DFT results

According to r²SCAN on HSE06 geometries, a defect pair of a titanium atom occupying a silicon lattice site and fluorine at an interstitial site (Ti_Si–F_i) in 4H-SiC (4H, Si(k) site, q = 0, S = 1/2, approx. Cs symmetry) (remark: this charge is never the stable one) has a net spin on all the C atoms of 0.19 electrons, a net spin on all the F atoms of 0.01 electrons, a net spin on all the Si atoms of 0.21 electrons and a net spin on all the Ti atoms of 0.58 electrons.